Relaxed structures from a DFT study of C on Ga's site at the Ga core of the Frank partial of vacancy type in GaAs (F-43m)

They can include metastable forms and reference structures, such as a clean host or a free molecule. Learned potentials proposed many of the starting structures, and made any amorphous part.

The defect in the dipole's cell (As308CGa307, charge +1), relaxed in r2SCAN:
616
Lattice="21.3215 -21.2769 -1.8854 20.0624 21.2769 1.9412 0 0 16.0337" pbc="T T T"
Ga 26.287 -11.042 0.029
As 26.291 -8.582 0.034
Ga 28.536 -7.614 0.007
As 33.062 -7.447 0.038
Ga 7.866 -6.643 0.042
As 28.512 -5.203 0.023
Ga 24.011 -4.547 0.039
As 7.917 -4.173 0.031
Ga 30.556 -3.882 0.03
Ga 10.281 -3.619 -0.032
Ga 3.349 -2.961 0.028
As 24.102 -2.112 0.038
Ga 29.536 -1.706 0.044
Ga 26.356 -1.227 0.012
As 3.486 -0.475 0.04
As 19.1 -18.345 0.088
Ga 21.49 -17.582 0.092
As 21.58 -15.119 0.072
Ga 23.938 -14.34 0.06
Ga 16.942 -14.102 0.079
As 23.968 -11.876 0.051
As 16.997 -11.639 0.07
Ga 19.345 -10.95 0.066
Ga 12.426 -10.413 0.078
As 19.379 -8.501 0.063
As 12.446 -7.957 0.091
Ga 21.702 -7.756 0.053
Ga 14.815 -7.394 0.06
Ga 35.266 -6.255 0.055
As 21.712 -5.31 0.054
As 14.854 -4.961 0.063
Ga 17.2 -4.328 0.069
As 35.264 -3.724 0.057
Ga 37.623 -2.848 0.058
As 17.264 -1.909 0.093
Ga 19.58 -1.172 0.075
Ga 12.71 -0.597 0.094
As 37.66 -0.351 0.062
Ga 14.973 2.117 0.215
As 12.617 1.735 0.867
Ga 9.47 7.568 1.786
As 7.358 6.182 1.938
As 14.092 7.655 1.923
As 9.531 10.029 1.877
As 16.304 11.028 1.948
Ga 11.681 11.338 1.915
Ga 27.458 -14.292 2.035
As 27.473 -11.788 2.04
Ga 29.684 -10.623 2.016
As 29.761 -8.156 2.03
Ga 25.154 -7.765 2.042
Ga 31.885 -6.776 2.047
As 25.158 -5.31 2.041
Ga 27.41 -4.382 2.026
As 31.874 -4.258 2.046
As 4.503 -3.839 2.031
Ga 6.893 -3.169 2.033
As 27.729 -1.946 2.013
As 7.168 -0.655 2.022
Ga 4.806 0.314 2.019
As 4.966 2.815 2.009
As 32.142 3.509 2.026
Ga 7.375 3.604 2.017
Ga 34.544 4.033 2.026
As 25.304 4.368 2.035
As 18.541 4.524 2.043
Ga 20.824 5.309 2.024
As 34.642 6.514 2.013
As 27.745 7.272 2.04
As 20.843 7.746 1.991
Ga 30.099 7.851 2.007
Ga 23.154 8.485 1.994
Ga 16.335 8.586 1.961
As 30.12 10.307 2.001
As 23.187 10.925 1.98
Ga 25.528 11.598 1.984
Ga 18.609 11.868 1.962
As 25.564 14.045 1.975
As 18.632 14.324 1.953
Ga 20.973 15.104 1.964
As 21.038 17.564 1.956
As 22.675 -18.41 2.101
Ga 17.94 -17.49 2.09
As 25.116 -15.15 2.066
As 18.061 -15.011 2.08
Ga 20.425 -14.277 2.077
As 20.48 -11.813 2.068
As 13.527 -11.367 2.071
Ga 22.817 -11.044 2.057
Ga 15.886 -10.732 2.074
As 22.845 -8.584 2.054
As 15.919 -8.278 2.075
As 8.96 -7.569 2.054
Ga 18.269 -7.626 2.068
Ga 11.31 -6.965 2.063
As 18.305 -5.186 2.073
As 11.328 -4.481 2.069
Ga 20.621 -4.451 2.063
Ga 13.738 -4.115 2.067
Ga 34.028 -2.92 2.053
As 20.717 -2.012 2.07
As 13.716 -1.72 2.076
Ga 23.026 -1.242 2.056
Ga 16.094 -1.076 2.082
As 33.946 -0.281 2.078
Ga 38.93 0.453 2.05
Ga 31.713 1.075 2.065
As 23.1 1.182 2.086
As 16.273 1.316 2.092
Ga 25.436 1.975 2.065
Ga 18.539 2.095 2.061
Ga 27.669 4.809 2.062
Ga 13.996 5.261 2.126
As 11.572 4.744 2.537
As 12.756 1.498 3.385
As 10.848 6.883 3.661
Ga 12.896 8.279 3.905
As 12.889 10.713 3.924
As 15.143 14.252 3.943
As 17.493 17.6 3.947
As 19.951 20.875 3.947
Ga 26.281 -11.032 4.045
As 26.295 -8.566 4.047
As 12.45 -7.942 4.044
Ga 28.53 -7.558 4.026
As 33.071 -7.465 4.043
As 28.524 -5.143 4.035
Ga 30.563 -3.786 4.043
As 35.267 -3.73 4.046
Ga 3.35 -2.963 4.027
As 3.493 -0.479 3.999
As 37.678 -0.354 4.049
Ga 1.151 0.394 3.994
Ga 35.323 0.518 4.026
Ga 21.882 2.024 4.039
Ga 15.053 2.112 4.027
As 8.556 2.61 4.045
As 35.617 3.046 4.028
Ga 3.747 3.648 3.995
As 21.911 4.456 4.035
Ga 24.207 5.209 4.044
Ga 17.432 5.349 4.044
As 31.158 6.884 4.025
Ga 33.543 7.442 4.022
As 24.269 7.632 3.999
As 17.437 7.782 3.986
Ga 26.611 8.268 3.975
Ga 19.731 8.59 3.996
As 26.645 10.7 3.981
As 19.746 11.037 3.974
Ga 29.015 11.249 3.998
Ga 15.128 11.773 3.952
Ga 22.072 11.8 3.981
As 22.118 14.254 3.971
Ga 24.473 14.964 3.981
Ga 17.462 15.13 3.955
Ga 19.864 18.398 3.956
As 19.103 -18.345 4.099
Ga 21.493 -17.584 4.105
As 21.581 -15.12 4.084
Ga 23.938 -14.34 4.074
Ga 16.948 -14.1 4.08
As 23.965 -11.873 4.063
As 17.004 -11.637 4.075
Ga 19.353 -10.942 4.071
Ga 12.435 -10.396 4.059
As 19.393 -8.489 4.069
Ga 21.719 -7.738 4.06
Ga 14.815 -7.372 4.084
Ga 7.859 -6.638 4.058
Ga 35.27 -6.261 4.056
As 21.745 -5.283 4.062
As 14.844 -4.935 4.093
Ga 24.055 -4.506 4.051
Ga 17.196 -4.325 4.076
As 7.901 -4.166 4.062
Ga 37.627 -2.851 4.061
As 24.187 -2.046 4.06
As 17.258 -1.905 4.067
Ga 29.458 -1.61 4.074
Ga 19.572 -1.165 4.056
Ga 26.474 -1.154 4.074
Ga 12.714 -0.787 4.135
Ga 8.246 0.109 4.147
As 30.15 0.731 4.139
As 19.584 1.265 4.087
Ga 31.115 4.417 4.074
As 15.173 4.505 4.087
Ga 10.271 -3.643 4.176
As 26.689 1.275 4.167
As 28.729 3.838 4.166
Ga 11.033 3.089 4.251
As 10.355 -1.224 4.815
C 28.55 1.9 4.786
Ga 9.557 7.325 5.786
As 9.597 9.877 5.832
As 7.346 6.144 5.9
As 13.993 7.524 5.939
Ga 11.683 11.311 5.926
Ga 27.492 -14.314 6.047
As 27.488 -11.804 6.036
Ga 29.713 -10.667 5.956
As 29.772 -8.184 6.005
Ga 31.883 -6.777 6.034
As 31.877 -4.255 6.044
As 4.468 -3.855 6.04
Ga 34.051 -2.95 6.048
As 34.048 -0.325 6.011
Ga 4.66 0.334 6.03
Ga 31.86 0.923 6.006
As 22.982 1.172 6.026
As 4.95 2.817 5.999
As 32.189 3.425 6.05
Ga 7.375 3.596 6.017
Ga 34.562 4.031 6.036
As 25.316 4.373 6.04
Ga 27.644 5.048 6.026
Ga 20.804 5.298 6.041
As 34.65 6.512 6.027
As 27.716 7.439 5.988
As 20.855 7.738 5.997
Ga 30.103 7.885 6.02
Ga 16.247 8.517 5.98
Ga 23.163 8.489 6.002
As 30.13 10.334 6.006
As 23.187 10.927 5.988
As 16.28 10.981 5.961
Ga 25.533 11.578 5.994
Ga 18.588 11.845 5.974
As 25.564 14.031 5.988
As 18.623 14.308 5.962
Ga 20.966 15.096 5.971
As 21.037 17.558 5.961
As 22.687 -18.409 6.113
Ga 17.938 -17.489 6.101
As 25.135 -15.15 6.075
As 18.057 -15.01 6.088
Ga 20.419 -14.276 6.084
As 20.477 -11.812 6.076
As 13.539 -11.314 6.077
Ga 22.812 -11.043 6.066
Ga 15.901 -10.727 6.079
As 22.842 -8.584 6.064
As 15.929 -8.283 6.076
Ga 25.149 -7.768 6.051
As 8.974 -7.576 6.06
Ga 18.274 -7.624 6.074
Ga 11.36 -7.093 6.076
As 25.153 -5.316 6.059
As 18.302 -5.189 6.076
As 11.414 -4.665 6.083
Ga 20.616 -4.455 6.064
Ga 27.412 -4.415 6.054
Ga 13.75 -4.012 6.1
Ga 6.835 -3.17 6.063
As 20.683 -2.02 6.064
As 27.74 -1.989 6.089
As 13.863 -1.567 6.142
Ga 22.995 -1.255 6.054
Ga 16.213 -1.033 6.087
As 6.921 -0.64 6.083
Ga 38.938 0.452 6.054
As 16.074 1.369 6.132
Ga 25.245 1.957 6.052
Ga 18.406 2.111 6.077
As 18.509 4.537 6.069
Ga 13.899 5.074 6.074
As 12.111 3.429 6.387
Ga 28.587 1.863 6.996
As 10.386 -1.188 7.342
As 10.704 6.861 7.843
Ga 12.83 8.2 7.936
As 12.873 10.663 7.935
As 15.137 14.246 7.95
Ga 26.288 -11.043 8.045
Ga 28.542 -7.62 8.03
As 33.064 -7.449 8.044
As 28.525 -5.21 8.048
As 7.917 -4.173 8.048
Ga 10.281 -3.618 7.984
Ga 3.351 -2.963 8.047
Ga 29.537 -1.699 8.032
Ga 8.331 0.204 7.964
Ga 1.149 0.395 8.033
As 30.447 0.534 7.96
Ga 35.31 0.517 8.04
As 26.451 1.161 7.984
As 19.597 1.26 8.045
Ga 21.897 2.019 8.045
As 8.585 2.819 8.046
As 35.618 3.043 8.04
Ga 3.767 3.649 8.004
As 28.746 4.09 7.955
As 21.916 4.453 8.04
Ga 31.13 4.5 8.01
Ga 24.205 5.214 8.029
As 31.211 6.95 8.02
Ga 33.576 7.499 8.025
As 24.266 7.635 8.014
As 17.446 7.781 7.981
Ga 26.613 8.254 8.024
Ga 19.738 8.587 7.992
As 26.643 10.69 8.005
As 19.747 11.033 7.98
Ga 29.01 11.247 8.01
Ga 15.108 11.758 7.957
Ga 22.071 11.794 7.99
As 22.109 14.247 7.98
Ga 24.46 14.952 7.986
Ga 17.459 15.128 7.963
As 17.496 17.6 7.953
Ga 19.871 18.4 7.963
As 19.976 20.879 7.954
As 19.1 -18.344 8.107
Ga 21.489 -17.582 8.109
As 21.58 -15.119 8.088
Ga 23.938 -14.34 8.076
Ga 16.949 -14.099 8.093
As 23.968 -11.876 8.066
As 17.003 -11.635 8.086
Ga 19.349 -10.948 8.081
Ga 12.433 -10.401 8.094
As 26.293 -8.583 8.05
As 19.383 -8.498 8.079
As 12.449 -7.947 8.105
Ga 21.705 -7.754 8.07
Ga 14.819 -7.388 8.075
Ga 7.866 -6.642 8.059
Ga 35.268 -6.258 8.065
As 21.714 -5.308 8.07
As 14.854 -4.957 8.077
Ga 24.014 -4.546 8.063
Ga 17.201 -4.326 8.082
Ga 30.564 -3.874 8.063
As 35.268 -3.728 8.06
Ga 37.628 -2.85 8.067
As 24.104 -2.109 8.061
As 17.26 -1.908 8.103
Ga 19.575 -1.171 8.082
Ga 26.357 -1.221 8.051
Ga 12.71 -0.596 8.112
As 3.488 -0.476 8.058
As 37.671 -0.353 8.052
As 15.115 4.521 8.118
Ga 17.388 5.351 8.08
Ga 14.971 2.117 8.233
Ga 10.731 4.355 8.16
As 12.617 1.735 8.89
Ga 9.47 7.567 9.801
As 14.093 7.654 9.941
As 9.531 10.028 9.891
Ga 11.682 11.336 9.926
Ga 29.685 -10.63 10.032
Ga 27.408 -4.39 10.043
As 4.504 -3.844 10.05
As 27.728 -1.956 10.044
As 7.168 -0.656 10.04
As 34.012 -0.296 10.032
Ga 4.804 0.313 10.038
Ga 31.82 1.032 10.003
As 23.027 1.176 10.046
Ga 25.335 1.964 10.029
As 4.965 2.815 10.027
As 32.148 3.497 10.029
Ga 7.375 3.603 10.035
Ga 34.54 4.038 10.035
As 25.301 4.365 10.032
Ga 27.648 4.895 10.011
Ga 20.823 5.306 10.045
As 7.358 6.181 9.954
As 34.652 6.522 10.03
As 27.736 7.334 10.005
As 20.845 7.744 10.01
Ga 30.105 7.87 10.027
Ga 23.155 8.488 10.017
Ga 16.337 8.584 9.981
As 30.126 10.323 10.015
As 23.187 10.927 9.999
As 16.305 11.026 9.966
Ga 25.53 11.594 10.001
Ga 18.611 11.866 9.982
As 25.565 14.043 9.992
As 18.634 14.323 9.971
Ga 20.974 15.103 9.983
As 21.039 17.563 9.974
As 22.672 -18.41 10.119
Ga 17.93 -17.49 10.108
As 25.114 -15.151 10.083
As 18.06 -15.012 10.096
Ga 20.423 -14.279 10.094
Ga 27.456 -14.295 10.051
As 20.478 -11.816 10.084
As 27.471 -11.792 10.057
As 13.549 -11.333 10.087
Ga 22.815 -11.048 10.073
Ga 15.902 -10.714 10.09
As 22.842 -8.589 10.071
As 15.926 -8.264 10.091
As 29.761 -8.167 10.052
Ga 25.151 -7.773 10.057
As 8.961 -7.567 10.071
Ga 18.273 -7.622 10.084
Ga 11.311 -6.963 10.08
Ga 31.891 -6.793 10.058
As 25.153 -5.32 10.061
As 18.3 -5.185 10.088
As 11.329 -4.479 10.086
Ga 20.613 -4.455 10.077
As 31.889 -4.282 10.063
Ga 13.738 -4.114 10.083
Ga 6.893 -3.171 10.051
Ga 34.042 -2.933 10.058
As 20.695 -2.018 10.079
As 13.717 -1.719 10.092
Ga 22.998 -1.251 10.069
Ga 16.095 -1.076 10.096
Ga 38.926 0.455 10.058
As 16.276 1.316 10.107
Ga 18.544 2.094 10.074
As 18.54 4.523 10.061
Ga 13.998 5.26 10.145
As 11.573 4.744 10.554
As 12.765 1.499 11.408
As 10.848 6.882 11.678
Ga 12.895 8.28 11.921
As 12.887 10.714 11.938
Ga 28.512 -7.586 12.045
Ga 3.349 -2.964 12.044
Ga 29.541 -1.701 12.027
As 3.487 -0.479 12.017
Ga 1.142 0.394 12.012
As 30.529 0.498 12.035
Ga 35.329 0.522 12.037
Ga 15.065 2.111 12.048
As 35.605 3.05 12.045
Ga 3.745 3.647 12.012
As 28.736 4.113 12.049
As 31.213 6.943 12.034
Ga 33.578 7.487 12.036
As 24.275 7.621 12.015
As 17.44 7.779 12.005
Ga 26.617 8.259 11.995
Ga 19.736 8.586 12.017
As 26.648 10.694 11.998
As 19.748 11.035 11.993
Ga 29.018 11.251 12.016
Ga 15.127 11.773 11.967
Ga 22.075 11.797 12.002
As 15.142 14.253 11.957
As 22.118 14.253 11.991
Ga 24.476 14.957 12.002
Ga 17.461 15.131 11.971
As 17.493 17.601 11.961
Ga 19.863 18.398 11.972
As 19.948 20.876 11.96
As 19.093 -18.345 12.118
Ga 21.486 -17.587 12.123
As 21.575 -15.123 12.102
Ga 23.933 -14.346 12.092
Ga 16.945 -14.106 12.099
As 23.959 -11.881 12.08
As 17.001 -11.641 12.092
Ga 19.347 -10.952 12.089
Ga 26.273 -11.045 12.062
Ga 12.439 -10.389 12.076
As 26.281 -8.584 12.065
As 19.381 -8.502 12.087
As 12.451 -7.936 12.062
Ga 21.704 -7.76 12.077
As 33.073 -7.471 12.06
Ga 14.816 -7.369 12.101
Ga 7.859 -6.641 12.077
Ga 35.27 -6.262 12.072
As 21.713 -5.314 12.079
As 28.495 -5.186 12.055
As 14.844 -4.933 12.111
Ga 24.013 -4.552 12.067
Ga 17.194 -4.325 12.094
As 7.902 -4.168 12.08
Ga 30.55 -3.886 12.06
As 35.27 -3.732 12.061
Ga 37.627 -2.849 12.076
As 24.107 -2.117 12.071
As 17.254 -1.906 12.084
Ga 19.566 -1.168 12.073
Ga 26.368 -1.237 12.061
As 37.68 -0.352 12.06
As 26.405 1.145 12.053
As 19.587 1.262 12.102
Ga 21.886 2.018 12.057
As 8.558 2.61 12.062
As 15.176 4.504 12.107
As 21.921 4.451 12.051
Ga 31.121 4.489 12.054
Ga 24.223 5.194 12.06
Ga 17.436 5.346 12.066
Ga 10.271 -3.644 12.194
Ga 12.717 -0.788 12.153
Ga 8.246 0.108 12.164
Ga 11.035 3.088 12.268
As 10.357 -1.225 12.832
Ga 28.616 1.823 12.791
Ga 9.556 7.323 13.803
As 7.345 6.143 13.917
As 9.597 9.873 13.85
Ga 11.683 11.307 13.942
Ga 29.713 -10.67 13.975
As 29.771 -8.189 14.022
Ga 4.658 0.334 14.045
Ga 31.937 0.879 14.041
Ga 25.227 1.917 14.048
As 4.949 2.816 14.015
As 32.148 3.417 14.045
Ga 7.376 3.595 14.033
Ga 34.521 4.027 14.048
As 25.346 4.341 14.043
Ga 27.67 5.059 14.037
As 34.648 6.512 14.041
As 13.992 7.526 13.955
As 27.716 7.451 14.029
As 20.863 7.731 14.017
Ga 30.109 7.89 14.029
Ga 16.247 8.518 13.997
Ga 23.174 8.478 14.021
As 30.135 10.339 14.023
As 23.191 10.918 14.007
As 16.278 10.982 13.978
Ga 25.54 11.56 14.018
Ga 18.587 11.846 13.991
As 25.567 14.019 14.009
As 18.621 14.309 13.98
Ga 20.964 15.097 13.989
As 21.035 17.559 13.979
As 22.686 -18.409 14.129
Ga 17.926 -17.491 14.12
As 25.133 -15.152 14.092
As 18.052 -15.012 14.108
Ga 20.416 -14.279 14.104
Ga 27.491 -14.315 14.065
As 20.474 -11.816 14.095
As 27.486 -11.807 14.054
As 13.537 -11.316 14.094
Ga 22.809 -11.046 14.085
Ga 15.898 -10.73 14.095
As 22.839 -8.587 14.082
As 15.925 -8.286 14.094
Ga 25.147 -7.767 14.069
As 8.974 -7.581 14.079
Ga 18.269 -7.629 14.092
Ga 11.359 -7.095 14.095
Ga 31.888 -6.787 14.055
As 25.152 -5.316 14.071
As 18.294 -5.194 14.095
As 11.415 -4.667 14.102
Ga 20.607 -4.463 14.083
Ga 27.407 -4.381 14.064
As 31.886 -4.272 14.061
Ga 13.751 -4.012 14.119
As 4.467 -3.856 14.056
Ga 6.835 -3.171 14.08
Ga 34.063 -2.956 14.069
As 20.667 -2.028 14.085
As 27.747 -1.952 14.063
Ga 22.975 -1.264 14.07
Ga 16.218 -1.034 14.109
As 6.92 -0.641 14.099
As 34.111 -0.339 14.058
Ga 38.921 0.453 14.079
As 22.957 1.164 14.068
Ga 18.43 2.107 14.105
As 18.519 4.534 14.089
Ga 13.901 5.076 14.091
Ga 20.818 5.289 14.061
As 13.867 -1.568 14.161
As 16.091 1.369 14.155
As 12.112 3.432 14.404
Ga 28.621 1.817 15.257
As 10.386 -1.188 15.359
As 10.703 6.863 15.86
Ga 8.332 0.204 15.979
Ga 1.146 0.395 16.05
As 30.519 0.492 16.036
As 26.42 1.152 16.039
Ga 3.766 3.648 16.02
As 28.737 4.102 16.024
Ga 31.117 4.494 16.027
Ga 24.232 5.191 16.029
As 31.211 6.945 16.031
Ga 33.573 7.497 16.038
As 24.274 7.616 16.035
As 17.447 7.781 15.997
Ga 12.828 8.203 15.954
Ga 19.739 8.586 16.006
As 12.871 10.666 15.955
As 26.647 10.669 16.041
As 19.747 11.032 15.995
Ga 29.011 11.24 16.028
Ga 15.106 11.761 15.974
Ga 22.071 11.793 16.005
As 15.134 14.25 15.97
As 22.109 14.246 15.995
Ga 24.46 14.951 16.001
Ga 17.456 15.131 15.98
As 17.491 17.605 15.973
Ga 19.867 18.402 15.981
As 19.965 20.881 15.975
Ga 35.294 0.522 16.096
As 19.62 1.259 16.088
Ga 21.93 2.015 16.101
As 8.586 2.819 16.062
As 35.6 3.045 16.055
As 21.934 4.447 16.064
As 15.117 4.521 16.134
Ga 17.391 5.351 16.095
Ga 26.623 8.225 16.071
Ga 10.73 4.356 16.178
